DFT results

Crystal; Space group; System; Theory; Remark; Result
gallium aluminum antimonide (Ga2AlSb3); C222_1, No. 20; gallium-site magnesium (site 1 of 2), Mg doping level: 25%; r2SCAN meta-GGA; -; "lattice constant a 6.149 Å; lattice constant b 18.86 Å; lattice constant c 6.164 Å; mean distance from the doped site to its 4 nearest neighbours 2.773 Å; change in volume per atom 2.493 %"
In8Al4P10SbAs; Cm; -; PET-OMat-S+D3(BJ) (machine-learned potential); -; volume 24.5 Å³/atom
IrSSb; Pmn2_1, No. 31; (100)-oriented surface, 7.7-Å-thick slab; DFT-LDA; -; work function 5.20 eV
ordered AlP0.25Sb0.5As0.25; Cm, No. 8; -; DFT-LDA; doubtful: it includes the strain energy of another functional's geometry; formation energy -0.30 eV/atom